First-principles data

The (11-20) surface of LiCuS (P63/mmc) (5.8 Å film) was studied in B3LYP, where its computed band gap equals 3.54 eV. In experiments on LiCuS (phase not stated), the optical gap is 2.5 eV (forbidden direct transition assumed, sputtered film, optical transmission and reflection).